DFT results

Q: What does G0W0 from r2SCAN give for MgSnO3 (space group No. 63)?
A: The theoretical Eg (G0W0) is 4.55 eV.
In experiments on MgSnO3 (phase not stated), the optical gap is 3.38 eV (film, direct allowed, spray-deposited from 1:1 Mg:Sn solution, annealed at 500 C, Tauc plot).